Relaxed structures from a DFT study of interstitial Ti in InAl3As4 (P-43m)

They can include metastable forms and reference structures, such as a clean host or a free molecule. Learned potentials proposed many of the starting structures, and made any amorphous part.

A periodic cell (Al18As24In6Ti, charge +4), relaxed in HSE06:
49
Lattice="-5.7807 -5.7807 5.7807 -5.7807 5.7807 5.7807 -5.7807 0 -11.5614" pbc="T T T"
As -7.374 1.467 -7.284
Al -8.691 -2.904 -5.961
In -5.678 0.11 -5.915
Al -8.724 2.883 -5.795
As -10.091 -4.306 -4.302
As -7.276 -1.5 -4.31
As -10.105 1.497 -4.321
Al -11.756 -2.904 -2.91
Ti -8.685 -2.894 -2.903
Al -2.877 -0.014 -2.876
Al -8.686 0.154 -2.902
Al -11.578 2.882 -2.939
Al -5.795 2.881 -2.869
As -13.067 1.472 -1.581
As -7.283 -4.305 -1.5
As -10.096 -1.503 -1.493
As -4.255 -1.499 -1.485
As -7.267 1.499 -1.483
As -10.086 4.203 -1.499
In -5.772 -0.017 0.001
Al -8.645 2.883 -0.006
In -11.686 0.111 0.103
Al -8.679 -2.903 0.158
As -13.062 -1.575 1.473
As -7.267 -1.495 1.516
As -1.535 -1.516 1.522
As -9.997 1.469 1.482
As -4.303 1.504 1.489
As -7.32 4.264 1.511
As -10.088 -4.311 1.554
Al -2.946 -0.012 2.843
Al -5.797 -2.915 2.877
Al -14.466 -0.168 2.876
Al -8.643 -0.014 2.913
Al -11.398 2.877 2.884
Al -5.798 2.867 2.876
As -10.051 -1.523 4.232
As -4.32 -1.499 4.238
As -4.266 4.258 4.24
As -7.309 -4.25 4.264
As -7.289 1.505 4.267
In -5.928 5.635 5.631
In -5.813 -0.017 5.748
Al -8.711 -2.914 5.773
Al -8.658 2.867 5.768
In -11.436 -0.143 5.898
As -7.33 -1.495 7.238
As -10.062 1.531 7.276
Al -8.712 -0.016 8.629

A periodic cell (Al18As24In6Ti, charge +3, net moment 1 μB), relaxed in HSE06:
49
Lattice="-5.7807 -5.7807 5.7807 -5.7807 5.7807 5.7807 -5.7807 0 -11.5614" pbc="T T T"
As -7.355 1.468 -7.277
Al -8.674 -2.867 -5.919
In -5.681 0.08 -5.888
Al -8.717 2.881 -5.794
As -10.122 -4.335 -4.326
As -7.235 -1.48 -4.33
As -10.1 1.5 -4.313
Al -11.75 -2.901 -2.911
Ti -8.748 -2.896 -2.895
Al -2.88 -0.019 -2.888
Al -8.672 0.121 -2.926
Al -11.584 2.878 -2.93
Al -5.792 2.877 -2.875
As -13.08 1.484 -1.562
As -7.24 -4.328 -1.478
As -10.132 -1.469 -1.464
As -4.256 -1.505 -1.495
As -7.277 1.498 -1.494
As -10.076 4.207 -1.512
In -5.775 -0.024 -0.014
Al -8.651 2.88 -0.004
Al -8.652 -2.922 0.123
In -11.677 0.109 0.103
As -10.072 -4.296 1.54
As -13.067 -1.568 1.481
As -7.271 -1.496 1.513
As -1.538 -1.518 1.519
As -10.011 1.484 1.495
As -4.307 1.494 1.487
As -7.304 4.266 1.498
Al -5.798 -2.914 2.877
Al -14.448 -0.141 2.899
Al -8.656 -0.016 2.905
Al -2.939 -0.008 2.853
Al -11.452 2.891 2.881
Al -5.802 2.863 2.87
As -10.043 -1.537 4.238
As -4.316 -1.502 4.24
As -4.271 4.247 4.236
As -7.308 -4.263 4.26
As -7.296 1.5 4.265
In -5.905 5.647 5.648
In -5.809 -0.015 5.749
Al -8.706 -2.924 5.773
Al -8.667 2.868 5.77
In -11.448 -0.11 5.858
As -7.335 -1.493 7.238
As -10.057 1.522 7.284
Al -8.707 -0.012 8.642

A periodic cell (Al18As24In6Ti, charge +2, net moment 2 μB), relaxed in HSE06 with forces of up to 0.15 eV/Å left:
49
Lattice="-5.7807 -5.7807 5.7807 -5.7807 5.7807 5.7807 -5.7807 0 -11.5614" pbc="T T T"
As -7.261 1.414 -7.351
As -10.13 4.255 -7.175
In -5.821 -0.046 -5.757
Al -8.587 2.728 -5.842
Al -8.732 -2.911 -5.74
As -10.113 -4.381 -4.278
As -7.334 -1.535 -4.254
As -10.103 1.484 -4.269
As -13.001 4.26 -4.286
Ti -10.175 4.326 -4.331
Al -11.586 -2.912 -2.906
Al -5.784 -2.882 -2.879
Al -8.692 -0.014 -2.862
Al -2.974 -0.042 -2.923
Al -5.833 2.843 -2.859
Al -11.668 2.718 -2.74
As -10.097 -1.531 -1.516
As -4.288 -1.522 -1.466
As -7.32 1.473 -1.486
As -10.078 4.24 -1.506
As -7.257 -4.218 -1.42
As -13.184 1.412 -1.417
Al -8.728 -2.881 0.031
In -11.569 -0.034 0.018
In -5.805 -0.015 0.014
Al -8.673 2.844 0.023
As -10.12 -4.29 1.498
As -13.122 -1.532 1.518
As -7.331 -1.496 1.505
As -10.097 1.492 1.514
As -4.311 1.487 1.534
As -7.311 4.254 1.525
Al -5.798 -2.858 2.853
Al -8.718 -0.016 2.896
Al -2.923 -0.049 2.872
Al -5.83 2.851 2.928
Al -14.36 0.068 3.027
As -7.474 -4.141 4.143
As -10.124 -1.508 4.265
As -4.3 -1.528 4.292
As -7.332 1.471 4.283
In -6.023 -5.585 5.586
Al -8.773 -2.858 5.813
In -11.574 -0.023 5.822
In -5.843 -0.031 5.769
Al -8.672 2.853 5.793
As -7.329 -1.527 7.307
As -10.068 1.493 7.314
Al -8.739 -0.052 8.697

A periodic cell (Al18As24In6Ti, charge +1, net moment 3 μB), relaxed in HSE06 with forces of up to 0.12 eV/Å left:
49
Lattice="-5.7807 -5.7807 5.7807 -5.7807 5.7807 5.7807 -5.7807 0 -11.5614" pbc="T T T"
Al -8.678 -0.021 -8.649
As -7.306 1.503 -7.287
Al -8.735 -2.917 -5.795
In -5.826 -0.035 -5.8
Al -8.695 2.908 -5.81
As -10.16 1.564 -4.355
As -10.104 -4.295 -4.296
As -7.349 -1.525 -4.288
As -4.375 1.438 -4.227
Al -8.82 0.077 -3.01
Al -11.593 -2.915 -2.922
Al -2.93 -0.025 -2.883
Al -11.631 2.905 -2.897
Al -5.84 2.881 -2.881
As -7.332 -4.281 -1.522
As -10.093 -1.527 -1.531
Ti -7.274 -1.457 -1.461
As -4.359 -1.521 -1.522
As -7.325 1.448 -1.518
As -13.113 1.501 -1.517
As -10.091 4.261 -1.524
In -11.619 -0.028 -0.033
In -0.051 -0.007 -0.019
Al -8.69 2.88 -0.036
Al -8.811 -3.001 0.07
In -5.655 0.143 0.138
As -7.314 -1.518 1.444
As -10.043 1.437 1.425
As -13.106 -1.512 1.504
As -1.563 -1.509 1.479
As -7.331 4.274 1.483
As -4.208 1.611 1.595
Al -11.526 2.78 2.772
Al -5.815 -2.905 2.853
Al -14.506 -0.002 2.866
Al -8.69 -0.026 2.865
Al -5.843 2.923 2.908
As -7.324 -4.278 4.25
As -10.095 -1.509 4.252
As -4.319 -1.522 4.253
As -7.346 1.507 4.255
As -4.312 4.288 4.265
Al -8.67 -2.857 5.746
In -5.837 -0.016 5.733
In -11.59 -0.003 5.769
Al -8.738 2.88 5.769
As -7.308 -1.5 7.279
As -10.093 1.491 7.271
Al -8.708 -0.002 8.654

A periodic cell (Al18As24In6Ti, net moment 4 μB), relaxed in HSE06 with forces of up to 0.11 eV/Å left:
49
Lattice="-5.7807 -5.7807 5.7807 -5.7807 5.7807 5.7807 -5.7807 0 -11.5614" pbc="T T T"
As -7.3 1.552 -7.315
Al -8.664 -2.838 -5.797
In -11.529 -0.014 -5.786
In -5.819 0.051 -5.789
Al -8.648 2.932 -5.774
As -10.059 -4.212 -4.299
As -7.285 -1.475 -4.273
As -10.054 1.54 -4.293
Al -11.571 -2.839 -2.912
Al -8.697 0.017 -2.9
Al -14.411 0.054 -2.907
Al -2.865 0.063 -2.936
Al -11.579 2.934 -2.935
Al -5.802 2.862 -2.879
As -4.164 -1.593 -1.639
As -10.116 4.385 -1.587
As -7.301 -4.246 -1.518
As -10.049 -1.499 -1.523
As -15.773 -1.401 -1.461
As -7.334 1.522 -1.474
As -13.048 1.556 -1.512
In -5.6 -0.079 -0.205
Al -8.797 3.011 -0.097
Al -8.66 -2.848 0
In -11.567 -0.012 -0.044
Ti -7.235 1.458 1.435
As -10.061 -4.242 1.483
As -13.047 -1.485 1.516
As -1.533 -1.473 1.477
As -7.277 -1.413 1.478
As -10.063 1.509 1.468
As -4.323 1.522 1.521
As -7.284 4.292 1.482
Al -14.45 0.056 2.837
Al -5.796 -2.847 2.858
Al -2.905 0.019 2.89
Al -11.575 2.868 2.853
Al -8.785 -0.039 2.992
Al -5.699 3.016 2.988
As -4.273 -1.496 4.246
As -7.285 -4.239 4.258
As -10.119 -1.55 4.324
As -7.25 1.511 4.26
In -5.793 -5.731 5.79
Al -8.693 -2.912 5.786
In -11.565 0.059 5.771
Al -8.651 2.867 5.765
As -7.306 -1.486 7.256
As -10.053 1.537 7.283

A periodic cell (Al18As24In6Ti, charge -1, net moment 1 μB), relaxed in HSE06 with forces of up to 0.11 eV/Å left:
49
Lattice="-5.7807 -5.7807 5.7807 -5.7807 5.7807 5.7807 -5.7807 0 -11.5614" pbc="T T T"
As -7.282 -1.504 -10.052
As -7.286 1.512 -7.279
Al -8.756 -2.796 -5.866
In -5.788 -0.001 -5.77
Al -8.675 2.903 -5.784
In -11.535 5.762 -5.782
As -10.046 -4.272 -4.279
As -7.292 -1.516 -4.27
As -10.064 1.518 -4.272
Al -11.579 -2.906 -2.925
Al -14.444 0.007 -2.871
Al -8.649 0.02 -2.915
Al -2.865 0.025 -2.907
Al -11.592 2.871 -2.881
Al -5.693 -2.798 -2.811
As -9.954 -1.606 -1.607
As -7.27 -4.279 -1.519
As -4.22 -1.439 -1.452
As -13.093 1.516 -1.473
As -7.293 1.526 -1.503
As -10.102 4.223 -1.46
In -11.443 -0.189 -0.128
Al -8.633 -2.913 0.009
In -5.806 0.022 0.011
Al -8.678 2.878 0.03
Ti -13.005 1.424 1.439
As -10.054 -4.271 1.503
As -13.094 -1.525 1.532
As -7.295 -1.498 1.514
As -10.091 1.518 1.518
As -4.283 1.512 1.507
As -7.28 4.274 1.506
Al -11.554 -2.879 2.889
Al -5.794 -2.913 2.869
Al -8.703 0.01 2.878
Al -2.874 0.024 2.875
Al -5.791 2.878 2.898
Al -14.522 -0.101 2.96
As -4.335 -1.44 4.223
As -7.267 -4.283 4.287
As -10.044 -1.517 4.274
As -7.31 1.502 4.274
As -4.271 4.266 4.262
Al -8.668 -2.906 5.779
In -11.552 -0.018 5.764
In -5.806 0.025 5.799
Al -8.662 2.872 5.804
As -7.301 -1.502 7.284
As -10.059 1.488 7.287

A periodic cell (Al18As24In6Ti, charge -2, net moment 2 μB), relaxed in HSE06:
49
Lattice="-5.7807 -5.7807 5.7807 -5.7807 5.7807 5.7807 -5.7807 0 -11.5614" pbc="T T T"
As -7.294 -1.506 -9.889
Al -8.669 0.015 -8.589
As -10.025 -1.538 -7.221
As -7.264 1.514 -7.222
Ti -10.236 -4.452 -7.079
In -5.726 0.014 -5.745
Al -8.629 2.892 -5.683
Al -8.677 -2.874 -5.524
As -10.195 -4.435 -4.362
As -12.99 -1.536 -4.257
As -7.231 -1.451 -4.191
As -10.077 1.496 -4.229
Al -11.502 -2.968 -2.901
Al -14.311 -0.038 -2.904
Al -5.797 -2.91 -2.802
Al -8.696 -0.01 -2.837
Al -11.577 2.883 -2.815
Al -5.76 2.869 -2.845
Al -2.782 -0.054 -2.737
As -7.332 -4.306 -1.467
As -15.634 -1.502 -1.476
As -10.071 -1.53 -1.465
As -7.298 1.504 -1.48
As -10.043 4.257 -1.47
As -4.278 -1.545 -1.433
As -13.098 1.531 -1.401
Al -8.699 -2.918 0.049
In -11.587 -0.041 0.042
In -5.739 0.051 0.014
Al -8.681 2.869 0.04
As -7.335 -1.418 1.457
As -7.302 4.236 1.524
As -10.01 -4.32 1.601
As -13.056 -1.504 1.601
As -10.086 1.492 1.555
As -4.302 1.528 1.606
Al -5.844 -2.736 2.846
Al -14.522 0.024 2.874
Al -8.708 -0.016 2.957
Al -5.818 2.969 3.042
As -7.273 -4.066 4.285
As -7.341 1.498 4.334
As -10.087 -1.516 4.352
In -6.529 5.021 5.06
In -11.601 -0.003 5.839
In -5.777 -0.009 5.773
Al -8.689 -2.873 5.871
Al -8.663 2.9 5.908
As -10.097 1.487 7.378

A periodic cell (Al18As24In6Ti, charge -1, net moment 3 μB), relaxed in HSE06:
49
Lattice="-5.7807 -5.7807 5.7807 -5.7807 5.7807 5.7807 -5.7807 0 -11.5614" pbc="T T T"
As -7.302 -1.518 -10.036
As -10.057 -1.506 -7.283
As -7.305 1.504 -7.264
Al -8.673 -2.901 -5.78
In -11.553 0.005 -5.782
In -5.782 0.001 -5.792
Al -8.673 2.904 -5.782
As -7.281 -1.503 -4.286
As -10.043 1.504 -4.295
As -10.105 -4.244 -4.231
Al -11.612 -2.89 -2.859
Al -5.78 -2.88 -2.908
Al -8.656 0.013 -2.905
Al -2.889 -0.008 -2.899
Al -11.517 2.891 -2.923
Al -5.728 2.857 -2.871
As -7.262 -4.258 -1.503
As -10.033 -1.522 -1.535
As -4.267 -1.505 -1.515
As -13.018 1.537 -1.548
As -7.274 1.499 -1.504
As -10.054 4.279 -1.512
Al -8.661 -2.883 -0.01
Ti -14.449 -0.042 -0.005
In -11.467 -0.01 -0.003
In -5.777 -0.025 -0.006
In -0.086 -0.003 -0.009
Al -8.667 2.902 -0.022
As -10.039 -4.287 1.483
As -7.291 -1.5 1.508
As -10.03 1.524 1.507
As -4.284 1.498 1.497
As -7.294 4.283 1.489
As -13.005 -1.533 1.583
Al -5.782 -2.88 2.901
Al -14.437 0.018 2.932
Al -8.672 -0.007 2.892
Al -2.903 0.012 2.899
Al -5.833 2.855 2.865
As -4.332 4.247 4.188
As -7.312 -4.257 4.266
As -10.045 -1.499 4.287
As -7.302 1.494 4.292
Al -8.672 -2.88 5.798
In -11.559 -0.008 5.778
Al -8.677 2.898 5.787
As -7.284 -1.498 7.283
As -10.076 1.525 7.278
Al -8.683 0.018 8.624

A periodic cell (Al18As24In6Ti, charge -1, net moment 5 μB), relaxed in HSE06:
49
Lattice="-5.7807 -5.7807 5.7807 -5.7807 5.7807 5.7807 -5.7807 0 -11.5614" pbc="T T T"
Al -8.679 0.001 -8.659
As -7.299 1.504 -7.274
Al -8.67 -2.893 -5.782
In -11.556 -0.006 -5.774
In -5.78 -0.008 -5.797
Al -8.671 2.904 -5.782
As -7.278 -1.505 -4.285
As -10.043 1.505 -4.29
As -10.11 -4.19 -4.216
Al -11.627 -2.847 -2.859
Al -14.463 0.023 -2.87
Al -8.662 0.002 -2.909
Al -2.88 -0.007 -2.896
Al -11.498 2.933 -2.925
Al -5.722 2.853 -2.874
As -13.011 1.591 -1.57
As -7.27 -4.268 -1.517
As -10.036 -1.511 -1.52
As -4.267 -1.511 -1.513
As -7.276 1.497 -1.509
As -10.027 4.303 -1.521
Al -8.659 -2.894 -0.011
Ti -14.449 -0.035 -0.006
In -11.521 -0.011 -0.01
In -5.778 -0.017 -0.006
In -0.035 -0.008 -0.002
Al -8.671 2.894 -0.025
As -10.032 -4.296 1.486
As -7.288 -1.509 1.507
As -1.519 -1.508 1.513
As -10.042 1.511 1.496
As -4.284 1.496 1.504
As -7.293 4.272 1.483
As -13.007 -1.577 1.584
Al -5.782 -2.891 2.903
Al -14.44 0.026 2.865
Al -8.679 -0.006 2.887
Al -11.559 2.891 2.872
Al -5.841 2.852 2.868
As -4.331 4.2 4.191
As -7.302 -4.269 4.278
As -10.044 -1.509 4.289
As -4.28 -1.507 4.279
As -7.311 1.484 4.29
Al -8.67 -2.886 5.802
In -11.558 0.003 5.775
Al -8.68 2.887 5.791
As -7.312 -1.474 7.293
As -10.07 1.511 7.292

A periodic cell (Al18As24In6Ti, charge +4), relaxed in DD-RSH-CAM:
49
Lattice="-5.7807 -5.7807 5.7807 -5.7807 5.7807 5.7807 -5.7807 0 -11.5614" pbc="T T T"
As -7.367 1.466 -7.283
Al -8.698 -2.901 -5.965
In -5.683 0.107 -5.91
Al -8.721 2.884 -5.8
As -10.093 -4.313 -4.306
As -7.277 -1.502 -4.31
As -10.105 1.505 -4.322
Al -11.759 -2.901 -2.915
Ti -8.682 -2.9 -2.903
Al -2.881 -0.017 -2.88
Al -8.687 0.158 -2.902
Al -11.581 2.883 -2.934
Al -5.793 2.885 -2.87
As -13.066 1.47 -1.572
As -7.278 -4.312 -1.495
As -10.093 -1.507 -1.496
As -4.254 -1.495 -1.479
As -7.266 1.503 -1.482
As -10.089 4.204 -1.495
In -5.772 -0.014 0.004
Al -8.647 2.885 -0.004
In -11.68 0.104 0.096
Al -8.674 -2.9 0.161
As -10.089 -4.309 1.549
As -13.061 -1.572 1.469
As -7.264 -1.491 1.519
As -1.533 -1.515 1.518
As -10.004 1.468 1.48
As -4.3 1.502 1.489
As -7.315 4.268 1.509
Al -2.942 -0.014 2.845
Al -5.798 -2.918 2.878
Al -14.467 -0.174 2.877
Al -8.647 -0.014 2.912
Al -11.394 2.881 2.889
Al -5.797 2.863 2.877
As -10.051 -1.52 4.236
As -4.325 -1.495 4.235
As -4.272 4.261 4.243
As -7.311 -4.256 4.261
As -7.291 1.502 4.268
In -5.931 5.639 5.632
In -5.813 -0.012 5.747
Al -8.709 -2.917 5.772
Al -8.66 2.864 5.769
In -11.433 -0.141 5.898
As -7.333 -1.491 7.233
As -10.061 1.525 7.279
Al -8.709 -0.018 8.635

A periodic cell (Al18As24In6Ti, charge +3, net moment 1 μB), relaxed in DD-RSH-CAM with forces of up to 0.18 eV/Å left:
49
Lattice="-5.7807 -5.7807 5.7807 -5.7807 5.7807 5.7807 -5.7807 0 -11.5614" pbc="T T T"
As -7.358 1.47 -7.279
Al -8.673 -2.874 -5.92
In -5.682 0.084 -5.891
Al -8.718 2.881 -5.794
As -10.133 -4.344 -4.338
As -7.232 -1.478 -4.333
As -10.098 1.498 -4.311
Al -11.748 -2.901 -2.91
Ti -8.753 -2.897 -2.895
Al -2.879 -0.018 -2.887
Al -8.673 0.118 -2.921
Al -11.583 2.879 -2.93
Al -5.791 2.878 -2.876
As -13.078 1.483 -1.565
As -7.233 -4.331 -1.475
As -10.142 -1.46 -1.454
As -4.253 -1.505 -1.495
As -7.276 1.498 -1.494
As -10.074 4.208 -1.514
In -5.774 -0.024 -0.014
Al -8.651 2.881 -0.006
Al -8.653 -2.918 0.122
In -11.679 0.113 0.106
As -10.071 -4.295 1.54
As -13.068 -1.568 1.481
As -7.27 -1.496 1.514
As -1.539 -1.518 1.521
As -10.007 1.485 1.496
As -4.306 1.495 1.488
As -7.306 4.264 1.501
Al -5.797 -2.914 2.878
Al -14.449 -0.138 2.895
Al -8.655 -0.016 2.906
Al -2.94 -0.008 2.853
Al -11.448 2.891 2.881
Al -5.802 2.863 2.87
As -10.042 -1.537 4.238
As -4.314 -1.504 4.241
As -4.269 4.245 4.233
As -7.309 -4.261 4.26
As -7.296 1.501 4.265
In -5.907 5.643 5.644
In -5.81 -0.014 5.75
Al -8.706 -2.923 5.774
Al -8.665 2.868 5.77
In -11.448 -0.113 5.862
As -7.335 -1.493 7.238
As -10.056 1.523 7.285
Al -8.708 -0.013 8.641

A periodic cell (Al18As24In6Ti, charge +2, net moment 2 μB), relaxed in DD-RSH-CAM with forces of up to 0.14 eV/Å left:
49
Lattice="-5.7807 -5.7807 5.7807 -5.7807 5.7807 5.7807 -5.7807 0 -11.5614" pbc="T T T"
As -7.258 1.41 -7.356
As -10.129 4.253 -7.177
In -5.821 -0.047 -5.756
Al -8.582 2.727 -5.848
Al -8.733 -2.913 -5.737
As -10.11 -4.387 -4.276
As -7.336 -1.535 -4.252
As -10.103 1.485 -4.27
As -13.005 4.258 -4.286
Ti -10.176 4.326 -4.333
Al -11.583 -2.914 -2.907
Al -5.782 -2.88 -2.88
Al -8.693 -0.014 -2.863
Al -2.975 -0.043 -2.924
Al -5.833 2.845 -2.857
Al -11.673 2.718 -2.736
As -10.096 -1.532 -1.518
As -4.287 -1.522 -1.467
As -7.321 1.474 -1.487
As -10.078 4.24 -1.504
As -7.253 -4.212 -1.416
As -13.188 1.408 -1.414
Al -8.729 -2.878 0.032
In -11.567 -0.035 0.018
In -5.805 -0.014 0.014
Al -8.672 2.846 0.023
As -10.121 -4.288 1.498
As -13.12 -1.532 1.518
As -7.332 -1.495 1.505
As -10.095 1.494 1.513
As -4.31 1.487 1.535
As -7.311 4.254 1.526
Al -5.798 -2.857 2.852
Al -2.925 -0.053 2.872
Al -8.719 -0.015 2.895
Al -5.83 2.851 2.928
Al -14.352 0.068 3.035
As -7.482 -4.134 4.135
As -10.123 -1.508 4.264
As -4.3 -1.531 4.294
As -7.333 1.472 4.282
In -6.033 -5.582 5.579
Al -8.774 -2.857 5.813
In -11.573 -0.023 5.824
In -5.843 -0.031 5.769
Al -8.673 2.854 5.793
As -7.328 -1.529 7.307
As -10.066 1.494 7.316
Al -8.739 -0.056 8.697

A periodic cell (Al18As24In6Ti, charge +1, net moment 3 μB), relaxed in DD-RSH-CAM with forces of up to 0.11 eV/Å left:
49
Lattice="-5.7807 -5.7807 5.7807 -5.7807 5.7807 5.7807 -5.7807 0 -11.5614" pbc="T T T"
Al -8.678 -0.021 -8.648
As -7.307 1.503 -7.287
Al -8.735 -2.916 -5.795
In -5.826 -0.035 -5.801
Al -8.695 2.909 -5.811
As -10.16 1.566 -4.355
As -10.103 -4.294 -4.296
As -7.348 -1.525 -4.288
As -4.375 1.438 -4.225
Al -8.821 0.076 -3.011
Al -11.593 -2.915 -2.921
Al -2.931 -0.027 -2.881
Al -11.631 2.906 -2.896
Al -5.841 2.88 -2.879
As -7.331 -4.283 -1.522
As -10.093 -1.528 -1.531
Ti -7.275 -1.459 -1.464
As -4.362 -1.521 -1.521
As -7.325 1.445 -1.518
As -13.114 1.502 -1.518
As -10.089 4.259 -1.525
In -11.621 -0.028 -0.034
In -0.051 -0.007 -0.019
Al -8.688 2.88 -0.037
Al -8.812 -3.003 0.069
In -5.653 0.147 0.141
As -7.314 -1.518 1.44
As -10.04 1.436 1.424
As -13.107 -1.513 1.505
As -1.564 -1.509 1.478
As -7.333 4.274 1.484
As -4.204 1.616 1.6
Al -11.526 2.778 2.771
Al -5.816 -2.904 2.852
Al -14.506 -0.002 2.867
Al -8.688 -0.028 2.864
Al -5.843 2.924 2.909
As -7.325 -4.277 4.249
As -10.094 -1.51 4.25
As -4.319 -1.523 4.252
As -7.347 1.507 4.255
As -4.311 4.288 4.264
Al -8.669 -2.856 5.745
In -5.837 -0.015 5.733
In -11.59 -0.004 5.769
Al -8.739 2.881 5.767
As -7.308 -1.499 7.28
As -10.093 1.492 7.272
Al -8.708 -0.002 8.654

A periodic cell (Al18As24In6Ti, net moment 4 μB), relaxed in DD-RSH-CAM:
49
Lattice="-5.7807 -5.7807 5.7807 -5.7807 5.7807 5.7807 -5.7807 0 -11.5614" pbc="T T T"
As -7.302 1.553 -7.317
Al -8.664 -2.837 -5.798
In -11.529 -0.013 -5.786
In -5.819 0.052 -5.789
Al -8.647 2.932 -5.774
As -10.058 -4.211 -4.299
As -7.286 -1.475 -4.273
As -10.053 1.541 -4.292
Al -11.57 -2.839 -2.911
Al -8.695 0.017 -2.899
Al -14.41 0.055 -2.907
Al -2.864 0.063 -2.938
Al -11.58 2.934 -2.935
Al -5.804 2.861 -2.88
As -4.16 -1.597 -1.643
As -10.116 4.385 -1.588
As -7.302 -4.245 -1.517
As -10.047 -1.499 -1.523
As -15.771 -1.401 -1.462
As -7.331 1.52 -1.472
As -13.048 1.558 -1.512
In -5.599 -0.085 -0.206
Al -8.796 3.011 -0.097
Al -8.659 -2.847 0.001
In -11.568 -0.012 -0.044
Ti -7.237 1.461 1.438
As -10.061 -4.241 1.484
As -13.048 -1.485 1.517
As -1.534 -1.473 1.477
As -7.277 -1.412 1.478
As -10.064 1.509 1.469
As -4.325 1.521 1.518
As -7.283 4.293 1.482
Al -14.45 0.056 2.837
Al -5.797 -2.847 2.857
Al -2.905 0.019 2.889
Al -11.577 2.869 2.851
Al -8.786 -0.041 2.992
Al -5.7 3.016 2.988
As -4.273 -1.497 4.244
As -7.286 -4.238 4.258
As -10.12 -1.553 4.325
As -7.252 1.51 4.261
In -5.793 -5.73 5.79
Al -8.692 -2.913 5.788
In -11.566 0.06 5.771
Al -8.65 2.867 5.767
As -7.306 -1.485 7.258
As -10.053 1.537 7.284

A periodic cell (Al18As24In6Ti, charge -1, net moment 1 μB), relaxed in DD-RSH-CAM:
49
Lattice="-5.7807 -5.7807 5.7807 -5.7807 5.7807 5.7807 -5.7807 0 -11.5614" pbc="T T T"
As -7.281 -1.507 -10.045
As -7.289 1.513 -7.276
Al -8.767 -2.79 -5.868
In -5.785 0.007 -5.772
Al -8.672 2.91 -5.781
In -11.542 5.754 -5.787
As -10.05 -4.279 -4.284
As -7.288 -1.514 -4.274
As -10.062 1.519 -4.275
Al -11.58 -2.913 -2.924
Al -14.446 0.004 -2.87
Al -8.646 0.024 -2.918
Al -2.861 0.027 -2.905
Al -11.592 2.861 -2.877
Al -5.689 -2.79 -2.8
As -9.94 -1.619 -1.621
As -7.264 -4.285 -1.515
As -13.092 1.505 -1.457
As -7.291 1.526 -1.506
As -10.109 4.213 -1.453
As -4.212 -1.434 -1.447
In -11.423 -0.191 -0.148
Al -8.633 -2.92 0.009
In -5.804 0.023 0.013
Al -8.681 2.868 0.03
Ti -13.011 1.434 1.446
As -10.056 -4.27 1.507
As -13.084 -1.495 1.522
As -7.298 -1.498 1.51
As -10.106 1.507 1.517
As -4.282 1.516 1.506
As -7.287 4.27 1.505
Al -11.557 -2.873 2.886
Al -5.797 -2.911 2.867
Al -8.703 0.006 2.88
Al -2.876 0.026 2.872
Al -5.791 2.882 2.896
Al -14.535 -0.097 2.974
As -4.339 -1.435 4.215
As -7.267 -4.279 4.289
As -10.045 -1.518 4.272
As -7.311 1.504 4.268
As -4.27 4.265 4.263
Al -8.668 -2.9 5.78
In -11.547 -0.025 5.771
In -5.809 0.026 5.796
Al -8.658 2.873 5.805
As -7.298 -1.502 7.287
As -10.056 1.49 7.289

A periodic cell (Al18As24In6Ti, charge -2, net moment 2 μB), relaxed in DD-RSH-CAM:
49
Lattice="-5.7807 -5.7807 5.7807 -5.7807 5.7807 5.7807 -5.7807 0 -11.5614" pbc="T T T"
As -7.298 -1.508 -9.882
Al -8.668 0.017 -8.585
As -10.022 -1.543 -7.222
As -7.265 1.519 -7.22
Ti -10.233 -4.447 -7.084
In -5.726 0.012 -5.744
Al -8.633 2.894 -5.682
Al -8.676 -2.87 -5.515
As -10.201 -4.444 -4.368
As -12.986 -1.542 -4.262
As -7.228 -1.447 -4.185
As -10.076 1.495 -4.227
Al -11.5 -2.971 -2.902
Al -14.305 -0.039 -2.91
Al -5.793 -2.906 -2.799
Al -8.696 -0.011 -2.834
Al -11.574 2.881 -2.813
Al -5.761 2.873 -2.844
Al -2.788 -0.051 -2.746
As -7.332 -4.305 -1.468
As -15.639 -1.496 -1.477
As -10.074 -1.531 -1.469
As -7.3 1.508 -1.48
As -10.042 4.258 -1.471
As -4.268 -1.545 -1.431
As -13.101 1.533 -1.399
Al -8.7 -2.916 0.046
In -11.587 -0.044 0.043
In -5.741 0.05 0.009
Al -8.682 2.871 0.041
As -7.339 -1.414 1.454
As -7.302 4.235 1.528
As -10.013 -4.314 1.599
As -13.059 -1.504 1.601
As -10.087 1.495 1.555
As -4.301 1.521 1.604
Al -5.846 -2.733 2.839
Al -14.523 0.023 2.873
Al -8.708 -0.01 2.957
Al -5.812 2.965 3.035
As -7.271 -4.073 4.285
As -7.337 1.504 4.335
As -10.082 -1.516 4.352
In -6.534 5.019 5.072
In -11.605 -0.006 5.836
In -5.774 -0.008 5.773
Al -8.689 -2.878 5.872
Al -8.665 2.893 5.914
As -10.101 1.48 7.379

A periodic cell (Al18As24In6Ti, charge -1, net moment 3 μB), relaxed in DD-RSH-CAM:
49
Lattice="-5.7807 -5.7807 5.7807 -5.7807 5.7807 5.7807 -5.7807 0 -11.5614" pbc="T T T"
As -7.298 1.496 -7.271
Al -8.672 -2.883 -5.781
In -5.777 -0.001 -5.79
Al -8.674 2.882 -5.782
As -7.277 -1.5 -4.282
As -10.05 1.496 -4.288
As -10.102 -4.244 -4.237
Al -11.611 -2.886 -2.862
Al -5.776 -2.878 -2.905
Al -8.654 0.012 -2.9
Al -2.89 -0.008 -2.9
Al -11.518 2.896 -2.921
Al -5.728 2.853 -2.873
As -7.261 -4.255 -1.504
As -10.029 -1.527 -1.536
As -4.265 -1.502 -1.515
As -13.021 1.537 -1.543
As -7.274 1.502 -1.503
As -10.049 4.277 -1.51
Al -8.659 -2.884 -0.008
Ti -14.449 -0.039 -0.005
In -11.454 -0.01 -0.002
In -5.777 -0.023 -0.007
In -0.101 -0.001 -0.009
Al -8.662 2.904 -0.018
As -10.037 -4.287 1.482
As -7.292 -1.496 1.508
As -1.526 -1.523 1.526
As -10.026 1.528 1.511
As -4.284 1.5 1.497
As -7.29 4.284 1.495
As -13.012 -1.537 1.572
Al -5.785 -2.877 2.898
Al -14.436 0.018 2.936
Al -8.672 -0.007 2.893
Al -2.905 0.011 2.894
Al -5.831 2.851 2.868
As -4.326 4.244 4.2
As -7.316 -4.252 4.262
As -10.049 -1.498 4.282
As -4.279 -1.504 4.274
As -7.303 1.494 4.292
Al -8.677 -2.879 5.793
In -11.559 -0.007 5.777
In -5.778 0.003 5.778
Al -8.679 2.897 5.785
As -7.288 -1.501 7.281
As -10.078 1.527 7.279
Al -8.684 0.017 8.619
